PtRu2NiGe4 (Pm, no. 6) was studied in PET-OMat-S (machine-learned potential), where its B_0 equals 150 GPa. Ti2WC2 (P4/mbm, no. 127) was studied in PET-MAD-S 1.6 (machine-learned potential), where its B_0 equals 234 GPa.